First-principles data

interstitial Cl in a stack of amorphous HfO2 between Ru(0001) electrodes (1.8 Å from the electrode's outer plane at interface 1, 10.5×10¹³ per cm²) was studied in PBEsol (remark: one site in one model; not checked against measurements), where its formation energy at the Fermi energy of the electrode, using the Cl2 molecule as the chemical potential reference equals -1.83 eV.